amorphous InGaZnO4 of low density (5.24 g/cm³), O atom (bonded to 1 In, 1 Ga and 1 Zn; 3.91 Å from the defect) at interstitial H (charge +1; as a hydroxyl; nearest metals In at 2.6 Å, Zn at 2.7 Å, Zn at 2.7 Å, Zn at 2.7 Å and Ga at 3.3 Å); HSE06 on r²SCAN geometries (remark: such values missed their lab check; a learned potential made the glass); ¹⁷O C_Q 3.90 MHz
polar o-phase (Pca21) Hf<sub>0.5</sub>Zr<sub>0.5</sub>O<sub>2</sub> (010) film with 4 layers of metal ions and vacuum on both sides, polar axis c, Hf and Zr in alternate planes, in-plane lattice relaxed, with areas as cut, bare; one-shot HSE06 on r²SCAN+rVV10 orbitals and geometries (remark: not checked against measurements); surface energy (mean of both faces) 1.78 J/m^2; relative energy ΔE referenced to monoclinic P21/c bulk 804.0 meV per cation; ΔE<sub>bulk</sub> of the parent phase relative to the m-phase (P21/c) 66.1 meV per cation
an isolated pair of neutral K atoms, lowest electronic state found, head-on collision, by centre-of-mass energy; scalar-relativistic PBE0 (remark: not checked against measurements); distance of closest approach r<sub>0</sub> at E = 1 eV 2.446 Å; distance of closest approach r<sub>0</sub> at E = 3 eV 2.085 Å; distance of closest approach r<sub>0</sub> at E = 10 eV 1.707 Å; distance of closest approach r<sub>0</sub> at E = 30 eV 1.364 Å; distance of closest approach r<sub>0</sub> at E = 100 eV 0.990 Å; distance of closest approach r<sub>0</sub> at E = 300 eV 0.728 Å
c-Si, gold at a substitutional site paired with a hydrogen interstitial (Au<sub>Si</sub>–H<sub>i</sub>), μ<sub>tot</sub>(q = -1) = 1 μB, μ<sub>tot</sub>(q = -2) = 0 μB; HISS; mass-weighted lattice relaxation ΔQ between the -1 and -2 charge states 2.41 amu^½ Å; largest atom displacement on changing charge state, -1/-2 0.36 Å
the gas-phase protolysis NiCp2 + N2H4 → Ni(NH2NH)Cp + CpH; ωB97M-V//ωB97X-D3(BJ) (remark: this method missed its lab check on transition metals' reaction enthalpies); enthalpy change from reactants to products at 298 K 104.9 kJ/mol; Gibbs free energy of reaction at 100 °C and 1 bar 98.9 kJ/mol; Gibbs free energy of reaction at 200 °C and 1 bar 97.3 kJ/mol; Gibbs free energy of reaction at 300 °C and 1 bar 95.7 kJ/mol; Gibbs free energy of reaction at 400 °C and 1 bar 94.1 kJ/mol
gaseous SnCl4(OH2), name: aquatetrachlorotin; ωB97M-V//ωB97X-D3(BJ); chlorine 3p content of the orbital vacated by vertical electron removal 99 %; hole-orbital RMS radius (vertical ionisation) 1.9 Å
intermetallic NiAl (Pm-3m), V_Ni–V_Al complex; r²SCAN (remark: this method missed its lab check on diffusion in compounds; its lowest form is 2 × Ni vacancy plus Ni on Al's site; a lower path may exist); migration barrier 1.57 eV; sum of defect formation energy and migration barrier, stoichiometric crystal at 300 °C 3.44 eV; E<sub>m</sub> relative to the lowest metastable minimum on the path 1.47 eV; E<sub>sp</sub> − E<sub>unrec</sub>, saddle point minus unreconstructed defect 0.96 eV
amorphous SiO<sub>2</sub> film surface with an areal OH density of 4.1/nm², reaction C3H9Si* + H2 → C3H10Si + H* at a full inhibitor layer of hexamethyldisilazane (bound by SiMe3(NHSiMe3) + H* → SiC3H9* + SiC3H11N; 2.8 per nm²), supercell area of 1.45 nm²; r²SCAN+rVV10 (remark: one patch of a glass that a learned potential made; the slab has a lower form); final-state (FS) bond length of the new H–O bond 0.96 Å
TiP-type ZrAs; r²SCAN; unit cell dimension a 3.831 Å; cell length c 12.893 Å; vs experiment: a = 3.8, c = 12.87 Å (hexagonal)
4H-SiC (P6<sub>3</sub>mc), phosphorus atom occupying a carbon lattice site paired with a vacancy on the silicon sublattice (P<sub>C</sub>–V<sub>Si</sub>), at the hexagonal C site and the quasi-cubic Si site, total magnetic moment 1 μB (charge -2) and 0 μB (charge -3), metastable state of charge -3; DD-r²SCAN (remark: the same atoms are lower as another defect; such values missed their lab check); emission FWHM at 0 K for hole capture in charge state -3 0.33 eV
AuBiPb<sub>2</sub>Te<sub>2</sub>S<sub>3</sub> (Pmmn), relaxed using the r2SCAN functional, a the shortest axis and b the longest; HSE (remark: without dispersion, so weakly bound layers or chains may lie too far apart); average Fermi velocity 9.71 ×10⁵ m/s
beta-Si3N4 (P63/m), interstitial C, net spin 1 μB at charge -3 and 0 μB at charge -4, in a metastable form at charge -3; DD-r²SCAN (remark: one charge is never the lowest (negative U); the same atoms are lower as another defect; an unsure charge correction); ε(−3/−4) − E<sub>v</sub> 4.66 eV; E<sub>c</sub> − ε(−3/−4) 2.29 eV
YF<sub>3</sub> (010) surface, ligand transfer F* + BCl3 → Cl* + BFCl2, which hands Cl to a top Y atom (originally bonded to 8 F), cell area 1.66 nm²; RPBE//r²SCAN+rVV10 (remark: not checked against measurements); E<sub>ads</sub> before reaction (negative = bound) 0.32 eV; net reaction energy including product desorption, relative to the separated reactants -0.24 eV; ΔE from separated reactants to adsorbed products, prior to desorption 0.14 eV; ΔE<sub>des</sub> of the gaseous product -0.38 eV
amorphous In-Ga-Zn oxide (In:Ga:Zn = 4:2:3), O atom (bonded to 3 In and 1 Zn; 3.00 Å from the defect) at an O vacancy (charge 0; the missing O was bonded to 1 In, 1 Ga and 1 Zn; nearest metals Ga at 1.5 Å, In at 1.7 Å, Zn at 2.3 Å, In at 3.2 Å and Zn at 3.4 Å); r²SCAN (remark: not checked against measurements; a learned potential made the glass; with the core hole its sign may differ); ΔE<sub>B</sub>(O 1s, initial state) with respect to the pristine-film O average 0.23 eV; initial-state ΔBE(O 1s) vs. the same atom without the defect -0.10 eV
Ge-I, antimony at a substitutional site paired with a hydrogen interstitial (Sb<sub>Ge</sub>–H<sub>i</sub>), at the measured lattice, charge 0, C3v symmetry, atom: the defect's H, with 1 Ge as neighbours; r²SCAN (remark: the cell may be too small); highest local vibrational mode (LVM) frequency with only this atom allowed to move 1721 1/cm; Einstein wavenumber along the intermediate principal axis (all other atoms fixed) 755 1/cm; Einstein wavenumber along the softest principal axis (all other atoms fixed) 753 1/cm
decomposition of adsorbed CNH<sub>2</sub> to adsorbed CNH and adsorbed H on silicon-terminated TiSi(210) (indexed with b < c < a); harmonic transition-state theory on optB88-vdW//rev-vdW-DF2 (remark: the same calculation in rev-vdW-DF2 missed its lab check on barriers); log10 of the rate constant of the forward reaction in s⁻¹ at 200 °C 3.3; log10 of the rate constant of the forward reaction in s⁻¹ at 300 °C 5.1; log10 of the rate constant of the forward reaction in s⁻¹ at 400 °C 6.4; log₁₀(k_−1/s⁻¹), reverse step, per site with θ = 1 for each reacting adsorbate, T = 300 °C 6.2